DFT results

α-cristobalite SiO$_2$(101) slab with single (Q3) silanols at a coverage of 4.9 nm⁻², Sb atom (in C6H18ClSb2Si2; bonded to 2 Si and Sb) of the adsorbed product of the step O-SbCl2* + Sb(SiMe3)3 → O-SbCl(Sb(SiMe3)2)* + SiMe3Cl (earlier: SbCl3 binds at O-H and loses Cl as HCl), coverage 0.61 × 10¹⁴ cm⁻² / PBEsol ΔSCF on r2SCAN+rVV10 geometries (remark: not checked against measurements; the product may have lower forms; less sure, as electrons probably drifted into a level that the hole pulls down) / core-level Sb 3d5/2 binding-energy shift (relative to Sb bonded to 3 Si in gaseous Sb(SiMe3)3): 0.28 eV